First-principles data

We ran rev-vdW-DF2 on OH adsorbed on the (111) surface of Rh precovered with 2.5 Me-amd per nm² (1.57 nm² cell, Me-amd: N,N'-dimethylacetamidinate) and found that its shortest adsorbate-to-substrate O–Rh bond distance is 2.15 Å and its internal O-H bond length of the adsorbate is 0.98 Å. When an O atom (bonded to 3 Ga; 3.73 Å from the defect) at an O vacancy (charge +2; the missing O was bonded to 3 Ga; nearest metals Ga at 2.0 Å, Ga at 2.0 Å, Ga at 2.3 Å, Ga at 2.8 Å and Ga at 3.0 Å) in amorphous oxide of In and Ga in the atomic ratio 1:5 is calculated with r²SCAN (remark: such values missed their lab check; a learned potential made the glass), the ¹⁷O quadrupolar coupling constant C_Q is 3.76 MHz and the asymmetry parameter η of the electric field gradient tensor is 0.68. When an N atom (in Cl5H5HfN3Si2; bonded to 2 H, Si and Hf; donating an H bond to Cl) of the adsorbed product of the step Hf-N-H* + Si2Cl6 → Hf-N-Si(SiCl3)Cl2* + HCl (earlier: HfCl4 binds at N-H and loses Cl as HCl, then NH3 replaces the grafted group's Cl with NH2, releasing HCl (three times); SiCl3 = trichlorosilyl) on β-Si3N4(0001) with 6.0 NH2 and 6.0 NH per nm² (coverage 0.67 per nm²) is calculated with r²SCAN+rVV10 (remark: the product may have lower forms), the N–H bond length is 1.02 Å, the N–Si bond length is 1.91 Å, the N–Hf bond length is 2.30 Å, the H···A contact length of the donated hydrogen bond (A = Cl) is 2.49 Å and the z coordinate relative to the highest non-hydrogen atom of the slab without adsorbate is 2.6 Å. We ran rev-vdW-DF2//r²SCAN+rVV10 on the reaction O-BEt2* + O3 → O-BEt(OOOEt)* (oxidant's insertion; following O-H* + BEt3 → O-BEt2* + C2H6; the grafted B is bonded to one O of the surface) on α-cristobalite SiO2(101) with 4.9 single silanols per nm² (1.63 nm² cell) (remark: not checked against measurements) and found that its reaction energy with the separated reactants as the zero of energy, to the product is -3.35 eV.